reaction cyclo[CH(SiH)CHCHCHCH]* → cyclo[CH(Si)CHCHCHCH]* + H* on Mo/Si-terminated tetragonal MoSi2(110) / r2SCAN+rVV10//rev-vdW-DF2 (remark: not checked against measurements) / reaction energy (each species adsorbed separately): 0.40 eV
CHCCHCHC* dissociating to CCHCHCC* + H* on Al/Cu-terminated η2-CuAl(001) (b < c < a) / r2SCAN+rVV10//rev-vdW-DF2 (remark: not checked against measurements) / reaction energy (each species adsorbed separately): 0.33 eV
CH3CH2I(a) → C2H5(a) + I(a) on the Ir(111) surface with a preadsorbed chlorine density of 7.8 atoms/nm², in-plane cell area 1.03 nm² / rev-vdW-DF2 (remark: not checked against measurements; the layer rearranges into a higher form than its reference, and a lower one may exist; the search may have missed a lower arrangement of the layer) / reaction energy (each species adsorbed separately): -0.18 eV
SiOₓ glass (x = 1.75, simulated as Si40O70), reaction Si-O + HCl → Si-Cl + H-O of one molecule with one Si-O bond, for a representative 1.62 Å Si–O bond, attacked Si coordinated by 3 O and 1 Si, leaving O by 2 Si, Si–O–Si angle 156° / r2SCAN+rVV10 (remark: this method missed its lab check on reaction energies; the glass is a bond-switching model) / reaction energy (from the free gas and the empty glass, negative if favourable): 0.98 eV
*CH3CH2I → *CH2CH2I + *H on (CH3)3CN*-precovered Mo(110), 2.9 (CH3)3CN* nm⁻², in-plane cell area 1.75 nm² / r2SCAN+rVV10//rev-vdW-DF2 (remark: not checked against measurements; an adsorbed state may be short-lived) / reaction energy (each species adsorbed separately): -0.27 eV
(2×1)-reconstructed Si(100) carrying one H on every dimer atom, etch step (*Si)2(*SiH)Si(OH) + OH(g) → Si-O-Si, with the radical bridging the two atoms whose bond has parted (OH• breaking the Si-Si back bond), surface area of 1.18 nm² per cell / RPBE//r2SCAN+rVV10 (remark: not checked against measurements; the product isn't quite the equation's) / reaction energy (from the separated reactants to the product, at the best site found): -2.08 eV
reaction Ni(tmeda)Cl* + AlH(CH3)2Cl* → Ni(tmeda)(CH3)Cl* + AlH(CH3)Cl* on Al-terminated NiAl(100), tmeda: tetramethylethylenediamine / r2SCAN+rVV10//rev-vdW-DF2 (remark: this method puts whole depositions too far uphill; a bond is so stretched that an adsorbate may be little more than its pieces) / reaction energy (each species adsorbed separately): 0.79 eV
NH3_ads + I_ads → NH2_ads + HI_ads on mixed Al/Cu-terminated θ-CuAl2(101) / rev-vdW-DF2 (remark: not checked against measurements) / reaction energy (each species adsorbed separately): 1.35 eV
reaction ZrCp2Cl2* + SiH3* → ZrCp2Cl* + SiH3Cl* on Si-terminated ZrSi2(021) (axes c < a < b) / r2SCAN+rVV10//rev-vdW-DF2 (remark: this method puts whole depositions too far uphill) / reaction energy (each species adsorbed separately): 1.29 eV
the reaction SiHCl3* → SiHCl2* + Cl* on Co/Si-terminated CoSi(100) precovered with 4.3 PF3 per nm², 1.17 nm² cell / optB88-vdW//rev-vdW-DF2 (remark: not checked against measurements; an adsorbed state may be short-lived) / reaction energy (each species adsorbed separately): -0.38 eV
SiH2Cl2* → SiH2Cl* + Cl* on Si-terminated NiSi2(111) with 8.7 Cl nm⁻² preadsorbed, in-plane cell area 1.15 nm² / rev-vdW-DF2 (remark: not checked against measurements; the surface itself rearranges; the layer rearranges into a higher form than its reference, and a lower one may exist) / reaction energy (each species adsorbed separately): 1.70 eV
the reaction CH3NCH2* → CH3NCH* + H* on Al-terminated Ni2Al3(10-11) / rev-vdW-DF2 (remark: not checked against measurements) / reaction energy (each species adsorbed separately): -0.11 eV
anatase TiO2(001) ALD starting surface with 4.7 terminal hydroxyls (OH) per nm², reaction O-H* + Zr(NMe2)4 → O-Zr(NMe2)3* + HNMe2 (first ligand exchange), A = 1.28 nm² per surface cell / HSE06-D3(BJ)//r2SCAN+rVV10 (remark: not checked against measurements) / reaction energy (from the separated reactants to the separated products, at the best site found): -2.00 eV
*CH3OH → *CH2OH + *H on CH2CHCH2*-precovered Rh(211), 2.8 CH2CHCH2* nm⁻², in-plane cell area 1.07 nm² / RPBE//rev-vdW-DF2 (remark: not checked against measurements) / reaction energy (each species adsorbed separately): 0.23 eV
(2×1)-reconstructed Ge(100) carrying one I on every dimer atom, etch step (*Ge)2(*GeI)GeI + I(g) → (*Ge)2GeI2 + *GeI• (I• breaking the Ge-Ge dimer bond), surface area of 1.28 nm² per cell / rev-vdW-DF2//r2SCAN+rVV10 (remark: not checked against measurements; a ligand bridges two atoms, which the equation doesn't show; other bonds change too; the product isn't quite the equation's; without the halogen atom's spin-orbit coupling) / reaction energy (from the separated reactants to the product): -0.54 eV
low-cristobalite SiO2(101) carrying 4.9 single (Q³) SiOH groups per 100 Å², reaction O-SiH3* + OH → O-SiH2(OH)* + H (ligand's substitution by a radical; following O-H* + SiH3(NiPr2) → O-SiH3* + HNiPr2; the grafted Si is bonded to one O of the surface), in-plane supercell area of 1.63 nm² / RPBE//r2SCAN+rVV10 (remark: not checked against measurements) / reaction energy (from the separated reactants to the separated products): -1.70 eV / reaction energy (from the separated reactants to the adsorbed products, before desorption): -1.61 eV / desorption energy of the gaseous product: -0.09 eV
CH3NH2* dissociation to CH2NH2* + H* on the RuAl(110) surface exposing both Al and Ru / optB88-vdW//rev-vdW-DF2 (remark: not checked against measurements) / reaction energy (each species adsorbed separately): -0.08 eV
cleavage of Zr(C2H5)Br3* into Zr(C2H4)Br3* + H* on a D0₂₃ ZrAl3(110) slab terminated by Al / optB88-vdW//rev-vdW-DF2 (remark: this method puts whole depositions too far uphill) / reaction energy (each species adsorbed separately): -0.05 eV
otherwise clean Si(001)-2×1, with its top layer of Ge, reaction PHC(CH3)3* → PC(CH3)3* + H* (decomposition of an adsorbed fragment; the group's H moves to a surface Ge atom that is three or more bonds from its site, and its P atom bonds to a surface Ge atom that is two bonds from its site) at the two atoms of one dimer (Ge-PHC(CH3)3 and Ge-H), 2.36 nm² cell / RPBE//r2SCAN+rVV10 (remark: not checked against measurements) / reaction energy (to the product, at the best site found): -0.09 eV
reaction Hf(cyclo[CCHCHCHCH])(N(CH3)2)3* → Hf(N(CH3)2)3* + cyclo[CCHCHCHCH]* on Hf/N-terminated HfN(100) / optB88-vdW//rev-vdW-DF2 (remark: this method puts whole depositions too far uphill; an adsorbate's ring lies on the surface, and has nearly left its metal) / reaction energy (each species adsorbed separately): 0.66 eV
HCOOH* dissociation to HCO* + OH* on Ru(0001) with 0.6 p-cymene/nm² preadsorbed, 1.59 nm² cell, cymene: p-cymene / optB88-vdW//rev-vdW-DF2 (remark: not checked against measurements; an adsorbed state may be short-lived) / reaction energy (each species adsorbed separately): -0.46 eV
step CoH* + H* ⟶ H2* + Co* on the mixed Co/Si-terminated CoSi2(110) slab / RPBE//rev-vdW-DF2 (remark: this method puts whole depositions too far uphill) / reaction energy (each species adsorbed separately): -0.08 eV
the reaction Si3H8* → SiH3SiH2SiH2* + H* on Ni/Si-terminated NiSi(111) precovered with 1.9 (Cp) per nm², 1.54 nm² cell / r2SCAN+rVV10//rev-vdW-DF2 (remark: not checked against measurements) / reaction energy (each species adsorbed separately): -1.48 eV
hydrogen-free a-SiOC containing 9 at.% carbon (Si42C10O64 cell), reaction Si-O + H2S → Si-SH + H-O of one molecule with one Si-O bond, single site chosen for a low-energy transition state: bond length 1.68 Å, Si under attack with 3 O and 1 C neighbors, departing O with 2 Si neighbors and a bond angle of 125° / PBE0-D3(BJ) on r2SCAN+rVV10 geometries (remark: the same calculation in r2SCAN+rVV10 missed its lab check on reaction energies; the glass is a bond-switching model) / reaction energy (from the free gas and the empty glass, negative if favourable): -0.97 eV
vitreous Ta3N5, reaction Ta-N + HCl → Ta-Cl + H-N of one molecule with one Ta-N bond, one bond chosen for a low-lying TS, d(Ta–N) = 1.89 Å, ∠Ta–N–Ta = 93° and 172° from this bond, 5 N on the attacked Ta, 3 Ta on the leaving N / r2SCAN+rVV10 (remark: this method missed its lab check on reaction energies; a learned potential made the glass; other bonds change too; the search is unsure in glasses with a metal; the molecule splits at another bond first; the attacked bond doesn't fully break) / reaction energy (from the free gas and the empty glass, negative if favourable): 0.11 eV
the reaction HCl* → Cl* + H* on Si-terminated Mo3Si(110) precovered with 8.9 C per nm², 1.35 nm² cell / RPBE//rev-vdW-DF2 (remark: not checked against measurements; the surface itself rearranges; may include a further rebuilding of the surface) / reaction energy (each species adsorbed separately): -1.72 eV